Formula  Case  Method  Remark  Vertical level above valence band of 4H-SiC (charge +2 to +1) [eV]  Relaxation energy after the vertical transition (charge +2 to +1) [eV]  Mass-weighted displacement ΔQ between the charge states (+2/+1) [amu^½ Å]
near-interface carbon interstitial in SiO2/4H-SiC(1-100)  located 0.6 Å from interface 2 within a-SiO2, at q = +2 bonded to 1 C + 1 O, at q = -2 bonded to 1 C + 2 Si  DFT-HSE06  one site in one model; this method missed its lab check  1.96  1.57  2.1